{"formula": "Pb5HgS6", "sg": "C2/m", "case": "-0.8% biaxial strain in the (001) plane", "xc": "HSE06 hybrid DFT", "calculated band gap [eV]": 1.09}
{"formula": "tetragonal Gd3S2F4", "sg": "#139", "xc": "DFT (PBEsol)", "net magnetic moment [μB per atom]": 2.26}
{"formula": "trigonal ordered Mg0.5Cd0.5S0.875Se0.125", "sg": "#156", "xc": "HSE06 hybrid DFT", "formation energy [eV per atom]": -1.12}
{"formula": "Rb2GeClBr5", "sg": "I4mm", "xc": "HSE06 hybrid DFT", "remark": "doubtful", "hole mass (harmonic mean over directions) [m_e]": 1.216}
{"formula": "cubic MgPtNiIn", "sg": "#216", "case": "pressurized to 8 GPa", "xc": "r2SCAN meta-GGA", "lattice constant a [Å]": 6.194, "density [g/cm³]": 10.98, "mean distance to the nearest neighbour [Å]": 2.682, "shortest distance from In to its first shell of neighbours [Å]": 2.682, "longest distance from In to its first shell of neighbours [Å]": 2.682, "change in volume [%]": -5.039}
{"formula": "hexagonal CaAuAs", "sg": "#187", "xc": "HSE06 hybrid DFT", "density of states within about 0.2 eV of the Fermi level [states/eV per atom]": 0.176, "mean Fermi velocity [10⁵ m/s]": 5.837}
{"formula": "tetragonal LiZrNiIn", "sg": "#129", "xc": "PBEsol+DMFT", "largest lasting moment of a d shell in the paramagnet [μB]": 0.068, "largest instantaneous moment of a d shell [μB]": 1.055, "mass enhancement of the quasiparticles": 1.113}
{"formula": "chalcopyrite copper thiogallate", "sg": "#122", "xc": "WC", "calculated band gap [eV]": 0.79, "measured": "band gap 2.46 eV (single crystal, 110 K, direct, A transition, E parallel c, stoichiometric yellow crystal, reflection)"}
{"formula": "beta-molybdenum digermanide", "sg": "#139", "case": "+3% [100] uniaxial strain", "xc": "r2SCAN meta-GGA", "density of states within about 0.2 eV of the Fermi level [states/eV per atom]": 0.170, "mean Fermi velocity [10⁵ m/s]": 3.862, "energy relative to the unstrained cell [meV/atom]": 11.82, "uniaxial stress, positive in tension [GPa]": 8.383}
{"formula": "orthorhombic Nb4WCr3N4", "sg": "#38", "xc": "optB86b-vdW", "density of states within about 0.4 eV of the Fermi level [states/eV per atom]": 0.383}
{"formula": "TaCu5", "sg": "C2/m", "xc": "r2SCAN meta-GGA", "reflectance at 589 nm [%]": 60.46, "refractive index at 589 nm": 2.556, "extinction coefficient at 589 nm": 3.635, "refractive index at 193 nm": 1.375, "extinction coefficient at 193 nm": 1.930}
{"formula": "tetragonal Ta2CoZn", "sg": "#123", "xc": "DFT (PBEsol)", "elastic constant C13 [GPa]": 151.5, "elastic constant C33 [GPa]": 262.6, "elastic constant C44 [GPa]": 119.7, "Poisson's ratio (Hill average)": 0.320, "longitudinal speed of sound in a polycrystal [km/s]": 4.675, "transverse speed of sound in a polycrystal [km/s]": 2.405}
{"formula": "tetragonal Sc3Mn2Pd", "sg": "#123", "xc": "MACE-MPA-0 (machine-learned potential)", "bulk modulus [GPa]": 68}
{"formula": "cubic K3SF", "sg": "#221", "xc": "HSE06 hybrid DFT", "calculated smallest direct gap [eV]": 3.412, "median energy of the optical transitions [eV]": 7.141}
{"formula": "rhombohedral Ru3Ir2Cu2", "sg": "#166", "xc": "MACE-MPA-0 (machine-learned potential)", "shear modulus (Hill average) [GPa]": 125.5, "Young's modulus (Hill average) [GPa]": 322.5, "elastic constant C11 [GPa]": 500.5, "elastic constant C12 [GPa]": 183.8, "elastic constant C13 [GPa]": 127.5, "elastic constant C33 [GPa]": 394.6}
{"formula": "rhombohedral LaAsO3", "sg": "#160", "xc": "MACE-MPA-0 (machine-learned potential)", "elastic constant C44 [GPa]": 5.75, "Poisson's ratio (Hill average)": 0.413, "longitudinal speed of sound in a polycrystal [km/s]": 3.796, "transverse speed of sound in a polycrystal [km/s]": 1.464, "elastic Debye temperature [K]": 178.9}
{"formula": "cubic BaCaRuGaO6", "sg": "#216", "xc": "HSE06 hybrid DFT", "remark": "not the ground state", "largest spin moment on one atom [μB]": 1.789}
{"formula": "Ba2GdNbO6", "sg": "Fm-3m", "xc": "r²SCAN+SOC", "net magnetic moment [μB per atom]": 0.70}
{"formula": "triclinic ordered Sr0.5Ca0.5Ti2O5", "sg": "#1", "xc": "WC", "calculated band gap [eV]": 2.83}
{"formula": "tetragonal Ca2TeSO8", "sg": "#115", "xc": "r2SCAN meta-GGA", "formation energy [eV per atom]": -1.99}
{"formula": "rhombohedral Ga4AlN2Sb3", "sg": "#160", "xc": "HSE03", "calculated band gap [eV]": 0.00}
{"formula": "Ge2SnTiO6", "sg": "Fm-3m", "xc": "r2SCAN meta-GGA", "volume [Å³ per atom]": 12.2}
{"formula": "W5MoNi2", "sg": "P-4m2", "xc": "PET-OMat-S (machine-learned potential)", "volume [Å³ per atom]": 14.9}
{"formula": "cubic neptunium monoarsenide", "sg": "#225", "xc": "SCAN+rVV10", "calculated band gap [eV]": 0.00}